Simulation summary

Crystal & Space group & Case & Functional & Result \\
\hline
Y3PS6 & Cmc21 & - & r2SCAN & bandgap pressure coefficient αP -11.3 meV/GPa; computed slope of Eg versus the natural logarithm of volume 0.60 eV; computed aV (lowest direct gap) 2.36 eV; bulk modulus 53.2 GPa \\
Ba2Pd4AgSn3 & #115 & - & r2SCAN & first-neighbor distance r(Pd–Sn) 2.68 Å; first-neighbor distance r(Pd–Ag) 2.76 Å; first-neighbor distance r(Ba–Ag) 3.56 Å \\
Zr2TiPdN & #123 & - & r2SCAN & Zr 4d partial density of states at the Fermi level per eV per Zr atom 0.78; Ti 3d partial density of states at the Fermi level per eV per Ti atom 1.14; Pd 4d partial density of states at the Fermi level per eV per Pd atom 0.31; N 2p partial density of states at the Fermi level per eV per N atom 0.030 \\
SrPdAs2 & #63 & - & r2SCAN & formation energy from the elements -0.87 eV/atom \\
C5H3ClN2O2 & #14 & - & r²SCAN+rVV10 & energy separation ΔE to the next valence band 0.00 eV \\
Hf2FeGe2 & C2/m & - & r2SCAN & bulk modulus B0 146 GPa \\
Hf2VAuC & #123 & - & r2SCAN & mean atomic volume 16.0 Å3/atom \\
BaGeF6 & R-3m & - & r²SCAN shifted to the HSE06 gap & static refractive index n(0) 1.48; electronic dielectric constant 2.18; refractive index at 589 nm 1.48; long-wavelength birefringence 0.005; birefringence Δn at 589 nm 0.006; constringence 100 \\
TaGa2Al & #139 & - & r2SCAN & bulk modulus B0 141 GPa \\
Ti9SnO20 & C2/m & - & r2SCAN & ⟨q_Bader⟩(Ti) 2.38 e; ⟨q_Bader⟩(Sn) 2.63 e; ⟨q_Bader⟩(O) -1.20 e \\
Yb3AuO6 & #2 & - & r2SCAN & conduction-band effective mass 40.00 m0 \\
La5AgIn4 & #123 & - & r2SCAN & n(In 5s) per atom summed over filled states 1.2; DOS-weighted average of E − EF over occupied In 5s states -5.29 eV; n(In 5p) per atom summed over filled states 2.0; DOS-weighted average of E − EF over occupied In 5p states -1.41 eV \\
Tl2SnS3 & #12 & - & r²SCAN+rVV10 & density of states effective mass for electrons 0.80 m0; effective conduction band density of states (300 K) 1.8e+19 cm⁻³; splitting between the lowest and second-lowest conduction bands 0.10 eV; hole effective mass mp* 0.36 m0; density-of-states mass md* for holes 0.42 m0; valence-band effective DOS at room temperature 6.7e+18 cm⁻³ \\
RhCu5 & #12 & - & r2SCAN & mean atomic volume 11.9 Å3/atom \\
Ba8AgO2 & #15 & - & r²SCAN+rVV10 & C44 4.5 GPa; C55 5.1 GPa; C66 4.7 GPa; C15 0.3 GPa; C25 -0.3 GPa; C35 2.1 GPa \\
MgPd4Ga3 & R3 & - & r2SCAN & plasma energy 5.35 eV; vF,rms 6.35 ×10⁵ m/s; resistivity–mean free path product (ρλ) 11.4 ×10⁻¹⁶ Ω m²; smallest principal plasma frequency 5.09 eV; highest plasma frequency ωp in any direction 5.48 eV; resistivity scaling figure of merit ρλ for the best axis 10.9 ×10⁻¹⁶ Ω m² \\
FeRuRh6 & #123 & - & r2SCAN & volume scaling exponent of the magnetic moment 0.75; bulk modulus 267 GPa \\
CuPtSbSe3 & #19 & - & r2SCAN & C11 61.1 GPa; C12 34.3 GPa; C13 42.6 GPa; C22 89.6 GPa; C23 37.4 GPa; C33 88.2 GPa \\
Mg2Ni3Sn3 & P63/mcm & - & r2SCAN & Re(ε) at 633 nm -6.4; Im(ε) at 633 nm 27 \\
MgZn5Ga6 & #10 & - & r2SCAN & ratio of absorption cross-section to particle volume for a small sphere suspended in water at wavelengths of 400 to 700 nm 3.1 μm²/μm³; ratio of absorption cross-section to particle volume for a small sphere suspended in water at wavelengths of 700 to 1350 nm 1.2 μm²/μm³ \\
Rb4Pu3O10 & #14 & - & r²SCAN+U & energy above hull (E_hull) 52 meV/atom; ρ 6.97 g cm⁻³ \\
Na3Lu(CO3)3 & #40 & - & r2SCAN & n(O 2p) per atom summed over filled states 4.8; VBM-referenced center of mass of the occupied O 2p partial DOS -3.05 eV \\
TiSn(PO4)2 & #11 & 119Sn Mössbauer spectroscopy & r2SCAN & Sn Mössbauer shift δ (w.r.t. CaSnO3 or SnO2) 3.57 mm/s; ΔEQ(Sn) 1.87 mm/s; Sn-site Vzz -22.4 ×10²¹ V/m²; Sn-site field-gradient asymmetry parameter 0.19 \\
ScZr2Ag & #8 & - & r2SCAN & Re(ε) at 633 nm -3.8; Im(ε) at 633 nm 25 \\
Nb3Ru3Pd2 & Pmmm & - & r2SCAN & resistivity × MFP, worst axis 11.5 ×10⁻¹⁶ Ω m² \\
ZrRhIrGa & #119 & - & r2SCAN & absorptive part ε2 of the interband dielectric function averaged from 800 to 2500 nm 11 \\
TaV14Mo & #65 & - & r2SCAN & nearest-neighbour V–V distance 2.53 Å; first-neighbor distance r(Ta–V) 2.64 Å; first-neighbor distance r(V–Mo) 2.64 Å \\
ZrAu4Al2 & #62 & - & r2SCAN & n(Zr 4d) per atom summed over filled states 3.1; DOS-weighted average of E − EF over occupied Zr 4d states -2.41 eV; n(Au 5d) per atom summed over filled states 9.6; DOS-weighted average of E − EF over occupied Au 5d states -5.35 eV; n(Al 3p) per atom summed over filled states 2.6; DOS-weighted average of E − EF over occupied Al 3p states -3.96 eV \\
NaCaTaO4 & #63 & - & r2SCAN & n(Ta 5d) per atom summed over filled states 2.5; VBM-referenced center of mass of the occupied Ta 5d partial DOS -2.66 eV; n(O 2p) per atom summed over filled states 5.0; VBM-referenced center of mass of the occupied O 2p partial DOS -1.60 eV \\
Na2CoU2(C2O4)6·4H2O & P-1 & - & r²SCAN+U shifted to the HSE06 gap & real part of the refractive index at 589 nm with the electric field 29° off the b axis 1.66; n(589 nm) at 47° from the a axis 1.69; n at 589 nm along the indicatrix axis 28° from the crystallographic c axis 1.75 \\
La3Pt3Zn & #63 & - & r2SCAN & n(Zn 3d) per atom summed over filled states 10; DOS-weighted average of E − EF over occupied Zn 3d states -7.44 eV \\
Eu4AsSe3 & #139 & - & r²SCAN+rVV10 & formation energy from the elements -2.15 eV/atom \\